First-principles data

At the PBEsol on HSE06 geometries level, an O vacancy with added 2 F (charge 0; 5.5 Å into the amorphous In2O3 from the interface; nearest its centre are In at 1.3 Å, F at 1.4 Å and O at 2.1 Å) in a stack of a-HfO2-coated a-In2O3 (remark: atoms' shifts narrowly missed their lab check; one small model of the interface; includes a wider rearrangement of the stack) shows an initial-state In 3d binding-energy shift caused by the defect (one atom 1.3 Å from the defect's centre) of 0.17 eV, an initial-state O 1s binding-energy shift caused by the defect (one atom 2.1 Å from the defect's centre) of -0.12 eV, an initial-state O 1s binding-energy shift caused by the defect (one atom 2.3 Å from the defect's centre) of 0.06 eV, an initial-state In 3d binding-energy shift caused by the defect (one atom 2.8 Å from the defect's centre) of 0.08 eV, an initial-state O 1s binding-energy shift caused by the defect (one atom 2.8 Å from the defect's centre) of 0.22 eV and an initial-state In 3d binding-energy shift caused by the defect (one atom 3.2 Å from the defect's centre) of 0.04 eV.